DFT (PBEsol) run on Sc₂GeO₅ [No. 15], uniaxially strained by -1% along [010] finished: elastic strain energy = 0.702 meV/atom, σ (uniaxial, tension positive) = -1.783 GPa
r2SCAN+D3(BJ) run on NbHf₂S₃Te₃ [No. 156], -3% equibiaxial strain in (0001) (remark: doubtful) finished: elastic strain energy = 18.60 meV/atom
SevenNet-0 (machine-learned potential) run on TaMoTiO₆ [No. 163], uniaxially strained by +3% along [112̄0] finished: elastic strain energy = 5.770 meV/atom, σ (uniaxial, tension positive) = 5.315 GPa
MS0 run on CdMgGe [No. 216], uniaxially strained by +0.75% along [111] finished: elastic strain energy = 0.145 meV/atom, σ (uniaxial, tension positive) = 0.432 GPa